Simulation summary

Formula; Space group; Case; Method; Remark; Result
Y2Ni4In3; P-3m1, no. 164; -; HSE12; -; density of states within about 0.2 eV of the Fermi level 0.297 states/eV per atom
Ca2MoO4; I4/mmm, no. 139; -; r2SCAN-L; -; density of states within about 0.2 eV of the Fermi level 0.368 states/eV per atom
PdCuAuIn; Pmmm; at 3 GPa; GGA-PBEsol; -; "density of states within about 0.2 eV of the Fermi level 0.352 states/eV per atom; mean Fermi velocity 7.791 10⁵ m/s"
In2Ga2NSb3; R-3m, no. 166; -; optPBE-vdW; doubtful; density of states within about 0.2 eV of the Fermi level 0.467 states/eV per atom